Calculated properties

Hg2CdS3 (space group Cmc21) / r2SCAN+rVV10 / average Hg vibrational frequency ω_av: 56 cm⁻¹ / average Cd vibrational frequency ω_av: 98 cm⁻¹ / average S vibrational frequency ω_av: 243 cm⁻¹
monoclinic ZnMgTe2 (space group Cm) / r2SCAN+rVV10 / average Mg vibrational frequency ω_av: 237 cm⁻¹ / average Zn vibrational frequency ω_av: 132 cm⁻¹ / average Te vibrational frequency ω_av: 103 cm⁻¹